According to r2SCAN, from the optical spectrum, Ni2Li2Si [R-3m] has a Drude plasma frequency of 5.64 eV.
At the r2SCAN, from the optical spectrum level, Ti2CN [Imma] shows a Drude plasma frequency of 5.73 eV.
According to r2SCAN, from the optical spectrum, PdRhLa3 [P21/c] has a Drude plasma frequency of 1.82 eV.
At the r2SCAN, from the optical spectrum level, VNbC2 [R-3m] shows a Drude plasma frequency of 5.41 eV.
At the r2SCAN, from the optical spectrum level, BiU2ON [I-4m2] shows a Drude plasma frequency of 0.84 eV.
At the r2SCAN, from the optical spectrum level, Nb16Ba3O23 [Cmmm] shows a Drude plasma frequency of 2.09 eV.
At the r2SCAN, from the optical spectrum level, cubic strontium nickelate shows a Drude plasma frequency of 4.02 eV.
According to r2SCAN, from the optical spectrum, Y4BSe3 [R-3m] has a Drude plasma frequency of 3.32 eV.
According to PBEsol, from the optical spectrum, PbCoGe [F-43m] (wavelength: 555, thickness: 200) has a Drude plasma frequency of 5.27 eV.
According to r2SCAN, from the optical spectrum, Pb2Pd2K [I4/mmm] has a Drude plasma frequency of 4.46 eV.
At the r2SCAN, from the optical spectrum level, C14 zirconium dialuminide shows a Drude plasma frequency of 2.27 eV.
At the r2SCAN, from the optical spectrum level, TaMo2 [I4/mmm] shows a Drude plasma frequency of 7.02 eV.
At the r2SCAN, from the optical spectrum level, Al2In2Ba [I4/mmm] shows a Drude plasma frequency of 3.95 eV.
At the r2SCAN, from the optical spectrum level, Mn7C3 [Pnma] shows a Drude plasma frequency of 1.48 eV.
At the r2SCAN, from the optical spectrum level, zirconium monoarsenide [Fm-3m] shows a Drude plasma frequency of 6.13 eV.
According to r2SCAN, from the optical spectrum, La10Si8O3 [P6/mmm] has a Drude plasma frequency of 1.96 eV.
At the r2SCAN+rVV10, from the optical spectrum level, W3Ta [Immm] shows a Drude plasma frequency of 6.67 eV.
According to r2SCAN, from the optical spectrum, WErC2 [Pnma] has a Drude plasma frequency of 3.34 eV.
According to r2SCAN, from the optical spectrum, BiZr5 [Cmmm] has a Drude plasma frequency of 2.96 eV.
According to r2SCAN+rVV10, from the optical spectrum, Ni3Ca [R-3m] has a Drude plasma frequency of 3.16 eV.
At the r2SCAN+rVV10, from the optical spectrum level, Hf3AlN [Cmcm] shows a Drude plasma frequency of 3.98 eV.
According to r2SCAN+rVV10, from the optical spectrum, Hf2NbIn [Cmcm] has a Drude plasma frequency of 2.95 eV.
According to r2SCAN, from the optical spectrum, Sr4Pt [Cmce] has a Drude plasma frequency of 1.99 eV.
According to r2SCAN, from the optical spectrum, Zr4GeSb7 [Pm] has a Drude plasma frequency of 2.52 eV.